CuGa3O6 [R-3] by DFT (r2SCAN) -> magnetic moment 0.00 μB/atom
Be₃LiBO₅ [P2₁] by DFT (r2SCAN) -> magnetic moment 0.00 μB/atom
Sn₃InLiK₂Cs₂ [P1] by DFT (r2SCAN) -> magnetic moment 0.00 μB/atom
CsGaTe2 [C2/c] by r²SCANh -> magnetic moment 0.00 μB/atom
In₅Tl₆AuRb₆Cs₂ [R3̄] by r²SCAN+rVV10 -> magnetic moment 0.00 μB/atom
CuFeHf2O6 [P-1] by r²SCAN+U -> magnetic moment 0.00 μB/atom
MoSc₂N [P4/nmm] by DFT (r2SCAN) -> magnetic moment 0.00 μB/atom
AlNiO₂ [C2/m] by hybrid DFT (HSE06) -> magnetic moment 0.00 μB/atom